Computed values

Crystal & Symmetry & Case & Method & Remark & Surface energy γ [J/m^2] \\
\hline
La2NiGa10 (101) & No. 139 & film thickness 12.7 Å & r²SCAN & - & 0.95 \\
GdScO3 (010) & No. 11 & film thickness 7.7 Å & GGA-PBEsol & - & 1.11 \\
Cd5ZnS2Se4 & P31m & (10-10) surface, 18.9 Å film & GGA-PBEsol & - & 0.35 \\
Nb2MnPd (110) & No. 123 & film thickness 6.1 Å & r²SCAN & - & 2.18 \\
TaNi5 (100) & No. 12 & film thickness 15.2 Å & optB88-vdW & doubtful: it includes the strain energy of another functional's geometry & 2.76 \\
MgAg2Cu (110) & No. 225 & film thickness 4.4 Å & HSE12s & doubtful: it includes the strain energy of another functional's geometry & 0.86 \\
PbSnS2 (10-10) & No. 164 & film thickness 8.3 Å & r2SCAN+rVV10+SOC & doubtful: it includes the strain energy of another functional's geometry & 0.44 \\
GaAlTe3 (010) & No. 9 & film thickness 12.6 Å & LDA & doubtful: it includes the strain energy of another functional's geometry & 0.47 \\